Computed values

Task: estimate the r2SCAN+rVV10 result for orthorhombic Ba2SbAs (Cmcm, no. 63).
Answer: NN Sb–As separation 2.70 Å and NN Ba–As separation 3.35 Å

Task: estimate the DFT (r2SCAN) result for hexagonal SnRhY (P-62m, no. 189).
Answer: NN Rh–Sn separation 2.75 Å and NN Y–Rh separation 2.98 Å

Task: estimate the DFT (r2SCAN) result for tetragonal Al4Ir3Rh (I4/mmm, no. 139).
Answer: NN Ir–Al separation 2.58 Å and NN Rh–Al separation 2.58 Å

Q: What does DFT (r2SCAN) give for trigonal V2RhBaO8 (P-3, no. 147)?
A: The NN V–O separation is 1.65 Å, the NN Rh–O separation is 1.96 Å and the NN Ba–O separation is 2.91 Å.

Q: What does DFT (r2SCAN) give for tetragonal InZrY2O (P4/mmm, no. 123)?
A: The NN Zr–O separation is 2.20 Å, the NN Y–O separation is 2.42 Å and the NN Y–In separation is 3.27 Å.

Task: estimate the DFT (r2SCAN) result for tetragonal PtRhY2 (P4/mmm, no. 123).
Answer: NN Y–Rh separation 2.97 Å and NN Y–Pt separation 3.00 Å

Task: estimate the DFT (r2SCAN) result for rhombohedral ZnAgPd2Sc4 (R-3m, no. 166).
Answer: NN Sc–Pd separation 2.82 Å, NN Sc–Zn separation 2.86 Å and NN Sc–Ag separation 2.90 Å

Q: What does DFT (r2SCAN) give for monoclinic GaMo8Nb2 (C2/m, no. 12)?
A: The distance between nearest molybdenum atoms is 2.68 Å, the NN Nb–Mo separation is 2.74 Å and the NN Mo–Ga separation is 2.76 Å.